Calculated properties

Formula, Case, Method, Remark, Result
Ru(0001) with adsorbed C2H5, -, r²SCAN+rVV10//rev-vdW-DF2, the same calculation in rev-vdW-DF2 missed its lab check, formation energy (against CH4(g) and H2(g)) 0.72 eV
CH3CHC adsorbed on Al-terminated RuAl(100), -, r²SCAN+rVV10//rev-vdW-DF2, the same calculation in rev-vdW-DF2 missed its lab check, formation energy (against CH4(g) and H2(g)) 3.93 eV
MoF on Mo(110) with 8.0 preadsorbed N atoms per nm², slab area 1.12 × 10⁻¹⁴ cm² per cell, r²SCAN+rVV10//rev-vdW-DF2, the same calculation in rev-vdW-DF2 missed its lab check on clean surfaces, "formation energy (against Mo(s), HF(g) and H2(g)) -1.03 eV; change in adsorption energy from the clean surface (positive if weaker) -0.62 eV"
SiH3 adsorbed on the Ir(111) surface with 1.9 preadsorbed acetylacetonate ligands per nm², "1.61 nm² cell, acac: acetylacetonate", r²SCAN+rVV10//rev-vdW-DF2, the same calculation in rev-vdW-DF2 missed its lab check on clean surfaces; a bond is so stretched that an adsorbate may be little more than its pieces, formation energy (against SiH4(g) and H2(g)) -2.33 eV